[r²SCAN] NbRu2Be (Fm-3m): K_0 = 241 GPa
[r²SCAN] Ta3Fe8Al (P3m1): K_0 = 184 GPa
[r²SCAN] AuInO2 (P63/mmc): K_0 = 140 GPa
[r2SCAN+rVV10] Ta3Te4Se2 (C2/m): K_0 = 38 GPa